Calculated properties

When the W3Re/Al2O3 interface is calculated with DFT-r2SCAN (remark: a learned potential made the glass), the work function Φ of the detached electrode is 4.21 eV and the unrelaxed interfacial separation energy per unit area is 2.43 J m-2. When Ag on amorphous ZrO2 is calculated with DFT-r2SCAN (remark: a learned potential made the glass), the work function Φ of the detached electrode is 4.05 eV and the unrelaxed interfacial separation energy per unit area is 0.507 J m-2. When Ni3W on amorphous Al2O3 is calculated with DFT-r2SCAN (remark: a learned potential made the glass), the work function Φ of the detached electrode is 4.44 eV and the unrelaxed interfacial separation energy per unit area is 1.54 J m-2. When the TaSi/HfO2 interface is calculated with DFT-r2SCAN (remark: a learned potential made the glass), the work function Φ of the detached electrode is 4.23 eV and the unrelaxed interfacial separation energy per unit area is 1.83 J m-2. When the AgCd/ZrO2 interface is calculated with DFT-r2SCAN (remark: a learned potential made the glass), the work function Φ of the detached electrode is 3.97 eV and the unrelaxed interfacial separation energy per unit area is 0.583 J m-2. We ran DFT-r2SCAN on the Sn3Ti/Al2O3 interface (remark: a learned potential made the glass) and found that its work function Φ of the detached electrode is 4.14 eV and its unrelaxed interfacial separation energy per unit area is 0.596 J m-2. When the Mg3Ir/HfO2 interface is calculated with DFT-r2SCAN (remark: a learned potential made the glass), the work function Φ of the detached electrode is 3.34 eV. We ran DFT-r2SCAN on the Ta3Zn/Al2O3 interface (remark: a learned potential made the glass) and found that its work function Φ of the detached electrode is 4.01 eV and its unrelaxed interfacial separation energy per unit area is 1.92 J m-2. We ran DFT-r2SCAN on the Hf/HfO2 interface (remark: a learned potential made the glass) and found that its work function Φ of the detached electrode is 3.56 eV and its unrelaxed interfacial separation energy per unit area is 3.94 J m-2. We ran DFT-r2SCAN on the HfPb/ZrO2 interface (remark: a learned potential made the glass) and found that its work function Φ of the detached electrode is 3.75 eV and its unrelaxed interfacial separation energy per unit area is 1.84 J m-2. We ran DFT-r2SCAN on the CoHf/HfO2 interface (remark: a learned potential made the glass) and found that its work function Φ of the detached electrode is 3.60 eV and its unrelaxed interfacial separation energy per unit area is 3.55 J m-2. When the NiTa/Al2O3 interface is calculated with DFT-r2SCAN (remark: a learned potential made the glass), the work function Φ of the detached electrode is 4.13 eV and the unrelaxed interfacial separation energy per unit area is 2.33 J m-2. When the Ta3Ru/ZrO2 interface is calculated with DFT-r2SCAN (remark: a learned potential made the glass), the work function Φ of the detached electrode is 4.04 eV and the unrelaxed interfacial separation energy per unit area is 3.41 J m-2. When the HfPd/ZrO2 interface is calculated with DFT-r2SCAN (remark: a learned potential made the glass), the work function Φ of the detached electrode is 3.69 eV and the unrelaxed interfacial separation energy per unit area is 3.54 J m-2. We ran DFT-r2SCAN on the Ta3Si/HfSiO4 interface (remark: a learned potential made the glass) and found that its work function Φ of the detached electrode is 4.13 eV and its unrelaxed interfacial separation energy per unit area is 1.60 J m-2. When W3Ti on amorphous HfO2 is calculated with DFT-r2SCAN (remark: a learned potential made the glass), the work function Φ of the detached electrode is 3.82 eV and the unrelaxed interfacial separation energy per unit area is 3.46 J m-2. When the CaTc/HfO2 interface is calculated with DFT-r2SCAN (remark: a learned potential made the glass), the work function Φ of the detached electrode is 2.86 eV and the unrelaxed interfacial separation energy per unit area is 2.75 J m-2. When the Hf3Sc/HfO2 interface is calculated with DFT-r2SCAN (remark: a learned potential made the glass), the work function Φ of the detached electrode is 3.27 eV and the unrelaxed interfacial separation energy per unit area is 3.74 J m-2. When Ba3Ag on amorphous HfO2 is calculated with DFT-r2SCAN (remark: a learned potential made the glass), the work function Φ of the detached electrode is 2.32 eV. We ran DFT-r2SCAN on the PdRh/ZrO2 interface (remark: a learned potential made the glass) and found that its work function Φ of the detached electrode is 4.78 eV and its unrelaxed interfacial separation energy per unit area is 1.30 J m-2. We ran DFT-r2SCAN on the Y3Pd/Al2O3 interface (remark: a learned potential made the glass) and found that its work function Φ of the detached electrode is 2.95 eV. When the AuTc/ZrO2 interface is calculated with DFT-r2SCAN (remark: a learned potential made the glass), the work function Φ of the detached electrode is 4.68 eV and the unrelaxed interfacial separation energy per unit area is 0.772 J m-2. We ran DFT-r2SCAN on the AuMn/HfO2 interface (remark: a learned potential made the glass) and found that its work function Φ of the detached electrode is 4.64 eV and its unrelaxed interfacial separation energy per unit area is 0.832 J m-2. We ran DFT-r2SCAN on the Ti/HfSiO4 interface (remark: a learned potential made the glass) and found that its work function Φ of the detached electrode is 3.51 eV and its unrelaxed interfacial separation energy per unit area is 3.52 J m-2. We ran DFT-r2SCAN on Sr3Fe on amorphous ZrO2 (remark: a learned potential made the glass) and found that its work function Φ of the detached electrode is 2.69 eV. We ran DFT-r2SCAN on the Pt3La/Al2O3 interface (remark: a learned potential made the glass) and found that its work function Φ of the detached electrode is 2.67 eV and its unrelaxed interfacial separation energy per unit area is 2.25 J m-2. We ran DFT-r2SCAN on the Pd3Hf/HfO2 interface (remark: a learned potential made the glass) and found that its work function Φ of the detached electrode is 4.20 eV and its unrelaxed interfacial separation energy per unit area is 1.96 J m-2. When the Cr3Ta/ZrO2 interface is calculated with DFT-r2SCAN (remark: a learned potential made the glass), the work function Φ of the detached electrode is 4.04 eV and the unrelaxed interfacial separation energy per unit area is 3.43 J m-2. When the Rh3Mg/HfO2 interface is calculated with DFT-r2SCAN (remark: a learned potential made the glass), the work function Φ of the detached electrode is 3.71 eV and the unrelaxed interfacial separation energy per unit area is 2.53 J m-2. When the AlY/Al2O3 interface is calculated with DFT-r2SCAN (remark: a learned potential made the glass), the work function Φ of the detached electrode is 2.98 eV and the unrelaxed interfacial separation energy per unit area is 2.56 J m-2. When the BeNi/Al2O3 interface is calculated with DFT-r2SCAN (remark: a learned potential made the glass), the work function Φ of the detached electrode is 4.28 eV and the unrelaxed interfacial separation energy per unit area is 2.21 J m-2. When the Hf3Co/HfO2 interface is calculated with DFT-r2SCAN (remark: a learned potential made the glass), the work function Φ of the detached electrode is 3.53 eV and the unrelaxed interfacial separation energy per unit area is 3.80 J m-2.